2H-CdI₂ (P3̄m1) by r2SCAN+D4 => mass per unit volume 5.53 g/cm³, energy above the convex hull of competing phases -80 meV atom⁻¹; vs measured: density = 5.67 g/cm³ (α (C6))